[LAK on r2SCAN geometries] amorphous multicomponent oxide with In, Ga and Zn cations in a mole ratio of 1:2:1, In atom (bonded to 5 O at 2.07 to 2.19 Å), pristine, quenched model 7 (remark: such values missed their lab check, which had only other elements; a learned potential made the glass; the sign means little, as η is near 1): quadrupole coupling C_Q of ¹¹⁵In = -261 MHz